formula & space group & functional & energy separation ΔE to the next valence band [eV] \\
\hline
Al2Si4O12 & P-1 & r²SCAN+rVV10 & 1.07 \\
Sr4Sb6O19 & I23 & r2SCAN meta-GGA & 0.00 \\
TiBi2CaO6 & R3 & r2SCAN meta-GGA & 0.12 \\
RaAl2S4 & Cccm & r²SCAN+rVV10 & 0.00 \\
ScBeRbSe3 & P21/m & r²SCAN+rVV10 & 0.04 \\
C2H5K2NO5S2 & P21/c & r²SCAN+rVV10 & 0.00 \\
Ag2Rh2TiS6 & C2/m & r2SCAN meta-GGA & 0.39 \\
PbSrRb2Cl6 & P21/c & r²SCAN+rVV10 & 0.00 \\
BaGeP2 & I-42d & r²SCAN+rVV10 & 1.26 \\
CsErP2O7 & P21/c & r2SCAN meta-GGA & 0.00 \\
Ca2I3Br & P-3m1 & r²SCAN+rVV10 & 0.09 \\
KRb2BP2 & C2/c & r²SCAN+rVV10 & 0.01 \\
NbLuO4 & P2/c & r2SCAN meta-GGA & 0.06 \\
C22H30N2O12 & P-1 & r²SCAN+rVV10 & 0.10 \\
Bi2Sr2O2Se3 & C2/m & r2SCAN meta-GGA & 1.12 \\
Nb3SeBr3Cl4 & P3m1 & r²SCAN+rVV10 & 0.00 \\